DFT results

formula; space group; case; method; remark; result
MoP; P-6m2; Rh migration by the vacancy mechanism, on Mo's site, paired with a vacancy of Mo; r2SCAN; -; "net Bader charge of the Rh atom in the transition state -0.07 e; m_Rh at the TS 0.01 Bohr magnetons; relaxation volume ΔV_rel at the transition state 3.9 Å3; minimum Rh-P distance at the transition state 2.44 Å; minimum Rh-Mo distance at the transition state 3.17 Å"
W; Pm-3n; Rh migration by the vacancy mechanism, on W's site, paired with a vacancy of W; r2SCAN; -; "Bader charge on Rh in the most stable configuration -1.10 e; μ(Rh) in the lowest-energy state 0 Bohr magnetons; defect relaxation volume in the ground state -9.2 Å3; shortest Rh-W distance in the lowest-energy state 2.77 Å"
TaC; Fm-3m, no. 225; vacancy-mediated rhodium diffusion, on C's site, paired with a vacancy of C; r2SCAN; -; "Bader charge on Rh in the most stable configuration -1.36 e; μ(Rh) in the lowest-energy state 0 Bohr magnetons; defect relaxation volume in the ground state 11.6 Å3; shortest Rh-Ta distance in the lowest-energy state 2.44 Å; shortest Rh-C distance in the lowest-energy state 3.16 Å"
single Rh interstitial in bond-switching amorphous SiO2 of ordinary density; -; charge 0, mean over cells' lowest sites; r2SCAN; the glass is a bond-switching model; "Rh Bader charge 0.02 e; M_tot 1 Bohr magnetons"